Calculated properties

With DFT (PBEsol), we obtain for yttrium germanide (YGe2) [P6/mmm, hexagonal] a density of electronic states g(E) within roughly 0.2 eV on either side of the Fermi level of 0.455 states/eV per atom and an average v_F of 6.991 10⁵ m/s.

Calculations on strontium nickel ruthenium germanide (SrNiRuGe2) [I-4m2, tetragonal] with vdW-DF-cx yield a density of electronic states g(E) within roughly 0.2 eV on either side of the Fermi level of 0.378 states/eV per atom.

With DFT (PBEsol), we obtain for intermetallic Ti2Ga [Cmcm, orthorhombic] (+1.5% shear strain between [001] and [100]) (remark: doubtful: the average over energy may be far from the value at the Fermi level itself, and can even change the other way) a density of electronic states g(E) within roughly 0.2 eV on either side of the Fermi level of 0.994 states/eV per atom.

With hybrid DFT (HSE06), we obtain for Rh2CuGe [Fm-3m] a density of electronic states g(E) within roughly 0.2 eV on either side of the Fermi level of 0.278 states/eV per atom, an average v_F of 7.387 10⁵ m/s, a G_H of 83.60 GPa, an E_Hill of 223.3 GPa, an elastic modulus C11 of 315.2 GPa and an elastic modulus C12 of 182.2 GPa.

Calculations on AsTe [Fm-3m, cubic] (-1% uniaxial strain along [001]) with DFT (r2SCAN) yield a density of electronic states g(E) within roughly 0.2 eV on either side of the Fermi level of 0.476 states/eV per atom, an average v_F of 15.89 10⁵ m/s, a strain energy E_s of 1.054 meV atom⁻¹ and a uniaxial stress σ (positive in tension) of -1.405 GPa.

Calculations on intermetallic TaNi2Pd [Pmmn, orthorhombic] with DFT (PBEsol) yield a density of electronic states g(E) within roughly 0.2 eV on either side of the Fermi level of 0.603 states/eV per atom.

With DFT (r2SCAN), we obtain for niobium phosphide (Nb4P5) [I4/m, tetragonal] a density of electronic states g(E) within roughly 0.2 eV on either side of the Fermi level of 0.522 states/eV per atom.

Calculations on Pt4Zr4CN [C2/m, monoclinic] with optPBE-vdW yield a density of electronic states g(E) within roughly 0.2 eV on either side of the Fermi level of 0.895 states/eV per atom.